{"compound": "HfMoPt8", "space_group": "#2", "system": "[001] axis strained by +2.4%, remaining dimensions unchanged", "method": "DFT-PBEsol", "DOS within ~0.2 eV of E_F [states/eV per atom]": 1.059, "energy difference ΔE with respect to the unstrained lattice [meV/atom]": 10.92, "uniaxial stress σ (positive in tension) [GPa]": 9.141}
{"compound": "SnCdO2", "space_group": "Amm2", "method": "PBE+D3(BJ)", "DOS within ~0.2 eV of E_F [states/eV per atom]": 0.063}
{"compound": "A15 trivanadium silicide", "space_group": "#223", "system": "12 GPa", "method": "LAK", "DOS within ~0.2 eV of E_F [states/eV per atom]": 1.362}
{"compound": "HfMoSe2Te2", "space_group": "#10", "method": "RPBE", "DOS within ~0.2 eV of E_F [states/eV per atom]": 0.660}
{"compound": "PtS4W", "space_group": "#10", "method": "PBE+D3(BJ)", "DOS within ~0.2 eV of E_F [states/eV per atom]": 0.466}
{"compound": "Ca2Se3Si2Te3", "space_group": "#8", "system": "in the Ca2Ge2Se3Te3 lattice", "method": "DFT-PBE", "DOS within ~0.2 eV of E_F [states/eV per atom]": 0.229}
{"compound": "TiOCl (titanium(III) oxychloride)", "system": "nanosheet, +1.2% in-plane biaxial strain", "method": "DFT-PBEsol", "DOS within ~0.2 eV of E_F [states/eV per atom]": 0.507, "energy difference ΔE with respect to the unstrained lattice [meV/atom]": 1.657, "mean in-plane 2D stress (positive = tensile) [N/m]": 1.482}
{"compound": "Ti4VCN4", "space_group": "R3m", "system": "+1% uniaxial strain along [0001], other dimensions held", "method": "DFT-r2SCAN", "DOS within ~0.2 eV of E_F [states/eV per atom]": 0.466}